Simulation summary

With HSE06+D3, we obtain for C7H16F3NO3S in P-1, triclinic (under 2 GPa pressure) a conduction-band effective mass of 1.09 m_e.
Calculations on PrSbSc in I4/mmm, tetragonal with PET-OMat-S (machine-learned potential) yield a volume of 28 Å3/atom.
Calculations on C6H9N3S2 in P21 (-3% biaxial strain in the (001) plane) with rVV10 (remark: doubtful) yield a reciprocal of the direction-averaged inverse hole effective mass of 4.154 m_e.
With PBEsol, we obtain for CrCu7 in Fm-3m, cubic a frequency of the lowest Γ-point optical mode (negative values denote imaginary frequencies) of 112.3 cm-1.
Measurements on CuPt7 (Fm-3m) find a = 7.789 Å (kitagohaite, Ca7Ge type, powder XRD) and a density of 19.958 g/cm³ (kitagohaite, Ca7Ge type, calculated from X-ray cell). With r2SCAN, we obtain for CuPt7 in Fm-3m, cubic a lattice parameter a of 7.812 Å, a volumetric mass density of 19.91 g/cc, a ⟨d_NN⟩ of 2.762 Å, a shortest center-to-vertex distance in the Cu coordination polyhedron of 2.762 Å and a distance from Cu to its farthest first-shell neighbor of 2.762 Å.
Calculations on ReSe2Te2V in P-6m2, hexagonal with PBEsol yield a computed band gap of 0.0 eV.
Calculations on Cl3Ge in R-3, rhombohedral (under 2 GPa pressure) with GW (G0W0@HSE06) yield a computed band gap of 6.8 eV.
With r2SCAN+rVV10, we obtain for boron monoselenide in P6_3/mmc, hexagonal a computed band gap of 0.0 eV.
Calculations on AgHgS in Ima2 with rev-vdW-DF2 yield a volume of 26 Å3/atom.
With r2SCAN, we obtain for AgScSi2 in P4/nmm, tetragonal a volume of 17 Å3/atom.
With LDA+U, we obtain for a two-dimensional (2D) nanosheet of CrO6W (at the lattice parameters of WMoO6) a computed min. direct gap of 1.315 eV.
With HSE06, we obtain for NiO2Rb3 in P4_2/mnm, tetragonal (FM state) a magnetic moment per atom of 0.2 Bohr magnetons per atom.
Calculations on C4H10N12O8 in C2/c, monoclinic (under 1.5 GPa pressure) with r2SCAN+D3(BJ) yield a lattice parameter a of 26.05 Å, a b-axis lattice constant of 4.469 Å, a unit cell dimension c of 10.64 Å, a volumetric mass density of 1.902 g/cc, a ⟨d_NN⟩ of 1.171 Å and a shortest center-to-vertex distance in the O coordination polyhedron of 0.980 Å.
Calculations on Ge2Nb2SiTi3Zr in Amm2, orthorhombic ((010) plane strained biaxially by -2.4%) with LDA yield a N(E) within ~0.2 eV of E_F of 0.398 states/eV per atom.
Calculations on Br6OsTl in R-3m, rhombohedral (-0.75% strain applied along the [11-20] axis) with HSE06 yield a computed band gap of 1.4 eV.
Calculations on CoCu15 in P-6m2, hexagonal with HSE12s yield a computed band gap of 0.0 eV.
With PBEsol, we obtain for Cs4O4Ru in C2/m, monoclinic a formation energy from the elements of -1.3 eV/atom.
Calculations on MoAsF6 in R-3 with mBJ yield a computed band gap of 3.4 eV.
With rev-vdW-DF2, we obtain for HP1-SiS2 in P21/c (-2.4% uniaxial strain along [001]) a computed band gap of 2.9 eV.
Calculations on C2GeN4 in Pn-3m, cubic with HSE12s yield a computed band gap of 5.7 eV.
With PBEsol, we obtain for NaSc2SbO6 in R3 (remark: doubtful) a reciprocal of the direction-averaged inverse hole effective mass of 4.605 m_e.
Calculations on La4Pt2Pd2As3P in C2 (+2% biaxial strain in the (001) plane) with PBEsol yield an average in-plane stress (tensile positive) of 4.792 GPa.
With HSE06, we obtain for CaCl6CsSb in P312, trigonal ((0001) plane strained biaxially by -0.5%) a computed band gap of 4.4 eV.
With HSE06, we obtain for AgAlCd2Se4 in P1, triclinic (ordered P1 structure with 58% unlike-atom pairs) a relative energy vs. Cm ordering of -11.02 meV atom⁻¹.
Calculations on Fe4GaIn3Ir8 in Pm-3m, cubic (at the lattice parameters of Fe4Co8In3Ga) with AM05 yield a computed band gap of 0.0 eV.
Calculations on BeNi2Si in P4/mmm, tetragonal with HSE06 yield a C13 of 174.6 GPa, a C33 of 270.0 GPa, a C44 of 121.9 GPa and a ν_H of 0.343.
With SG4, we obtain for SrLaN in P4/nmm (remark: without LO-TO splitting) a highest-frequency Γ mode without LO–TO splitting of 386 cm-1.
With Buckingham (force field), we obtain for brookite titanium(IV) oxide in Pbca, orthorhombic (strained +3.38% in shear between [001] and [010]) a strain energy per atom of 5.953 meV atom⁻¹ and a shear stress component of 5.334 GPa.
With MACE-MPA-0 (machine-learned potential), we obtain for HfO6Si2 in C222, orthorhombic a volume of 17 Å3/atom.
Calculations on Hg2CdTe3 in I4/mmm with PBEsol yield a volume of 27 Å3/atom.
With PBEsol, we obtain for Al3PAs2 in P-3m1 a volume of 17 Å3/atom.
Calculations on Ta2Ti3 in C2/m, monoclinic with EAM (force field) yield a volume of 18 Å3/atom.